Computed values

r²SCAN+rVV10 gives the reaction O-Mg(C5H5)* + O3 → O-Mg(C5H5O3)* (oxidant's insertion; following O-H* + MgCp2 → O-Mg(C5H5)* + CpH; the grafted Mg is bonded to one O and two OH of the surface) on hydroxylated MgO (111) surface carrying 13.1 bridging OH per square nanometre (0.91 nm² cell) a r(C-O) of the shorter of the two newly formed bonds in the final state of 1.43 Å and a C–O bond distance in the final state (FS) for the longer of the two new bonds of 1.44 Å.